{"formula": "Sc2SeS2", "sg": "Immm, No. 71", "case": "substitutional Cl on the S site (Cl(S)), in the growth that favours it most", "xc": "r2SCAN with HSE06 band edges", "formation energy with Fermi level at valence band top (charge +1) [eV]": -1.29, "formation energy with Fermi level at valence band top (charge 0) [eV]": 0.81}
{"formula": "SrAs2O6", "sg": "P-31m, No. 162", "case": "interstitial H atom (H(i))", "xc": "DD-RSH-CAM", "transition level above valence band (+1/-1) [eV]": 6.15, "transition level below conduction band (+1/-1) [eV]": 1.46}
{"formula": "scheelite lanthanum orthoniobate", "case": "substitutional Ti on the Nb site (Ti(Nb))", "xc": "HSE06", "transition level above valence band (+2/+1) [eV]": 0.67, "transition level below conduction band (+2/+1) [eV]": 5.11, "transition level above valence band (+1/-1) [eV]": 1.27, "transition level below conduction band (+1/-1) [eV]": 4.50}
{"formula": "Bi6SeO12", "sg": "R-3", "case": "interstitial O, in equilibrium with the phases into which the crystal would decompose", "xc": "r2SCAN with HSE06 band edges", "remark": "further charges may be stable", "formation energy with Fermi level in mid gap [eV]": 1.01}
{"formula": "GaAlSeS", "sg": "P3m1, No. 156", "xc": "r2SCAN+rVV10", "exfoliation energy [meV/Å²]": 14.9, "exfoliation energy [meV/atom]": 44, "exfoliation energy from a better stacking [meV/Å²]": 15.8, "layer step in vacuum level [eV]": 0.64}
{"formula": "Ba2BiAlS5 (100) surface", "sg": "Pnma, No. 62", "case": "top layer S, then Bi", "xc": "r2SCAN+rVV10", "filled surface states above valence top [eV]": 0.33, "tensile surface stress averaged over directions [N/m]": 0.3}
{"formula": "Pb(AsF6)F (101) surface", "sg": "P-1, No. 2", "case": "top layer F, then Pb and F, from the bulk band edges", "xc": "r2SCAN+rVV10", "electron affinity [eV]": 3.31}
{"formula": "HgAs2 (001) surface", "sg": "C2/m, No. 12", "case": "top layer As, then Hg", "xc": "r2SCAN+rVV10", "outer atoms move out from slab middle (As) [Å]": 0.02}
{"formula": "MgHgSe2", "sg": "P-4m2", "case": "Mg on Hg's site, in the growth that favours it most", "xc": "r2SCAN+rVV10 with HSE06 band edges", "formation energy with Fermi level in mid gap [eV]": -0.05}
{"formula": "Sr3Si2As4", "sg": "C2/c, No. 15", "case": "Si vacancy (V(Si))", "xc": "r2SCAN+rVV10 with HSE06 band edges", "remark": "further charges may be stable", "zero phonon line (hole capture at charge 0) [eV]": 0.80, "relaxation energy (hole capture at charge 0) [eV]": 0.53, "mean phonon energy (hole capture at charge 0) [meV]": 15, "lower bound on the Huang Rhys factor (hole capture at charge 0)": 35.8, "classical barrier to nonradiative capture (hole capture at charge 0) [eV]": 0.03}
{"formula": "ZnAs2 (zinc diarsenide)", "sg": "P43212, No. 96", "case": "substitutional C on the As site (C(As)), site 8b at 0.0 0.98 0.87", "xc": "r2SCAN with HSE06 band edges", "transition level above valence band (0/-1) [eV]": 0.05, "transition level below conduction band (0/-1) [eV]": 1.69}
{"formula": "cubic zinc(II) sulfide", "case": "sulfur divacancy (V(S)–V(S))", "xc": "HSE06", "binding energy (positive if they attract) (v_S(+2) + v_S(+2) → v_S–v_S(+4)) [eV]": -1.68, "binding energy (positive if they attract) (v_S(0) + v_S(+2) → v_S–v_S(+2)) [eV]": 0.40, "binding energy (positive if they attract) (v_S(0) + v_S(0) → v_S–v_S(0)) [eV]": 0.35, "binding energy (positive if they attract) (v_S(-1) + v_S(-1) → v_S–v_S(-2)) [eV]": 0.80}
{"formula": "Cu3TaSe3S", "sg": "R3m, No. 160", "case": "neutral S vacancy (V(S)), S-rich", "xc": "r2SCAN", "unrelaxed formation energy [eV]": 4.45, "change of net moment [μB]": 0.0}
{"formula": "PbTe2 (110) surface", "sg": "Pa-3, No. 205", "case": "top layer Te, then Pb (out of Pb2Te2) and Te, from the bulk band edges", "xc": "r2SCAN+rVV10", "ionization potential [eV]": 4.25}
{"formula": "SnSiTe3", "sg": "P-31m, No. 162", "xc": "r2SCAN+rVV10", "exfoliation energy [meV/Å²]": 19.1, "exfoliation energy [meV/atom]": 83, "exfoliation energy from a better stacking [meV/Å²]": 19.7, "layer states at Fermi level [per eV per atom]": 0.44, "layer work function [eV]": 4.95}
{"formula": "Cu2Sb-type manganese aluminum germanide", "case": "neutral Mn vacancy (V(Mn)), Mn-rich", "xc": "r2SCAN", "formation energy [eV]": 0.81}